Computed values

Formula, Space group, Method, Formation energy [eV/atom]
Hg4TeSeS2, Cm, DFT (PBEsol), -0.1
Ti5Sn3, P63/mcm, MACE-MPA-0 (machine-learned potential), -0.4
Zn3AsSb, Pm-3m, SevenNet-0 (machine-learned potential), 0.3
Ga8P5N2Sb, R3m, PW91, -0.2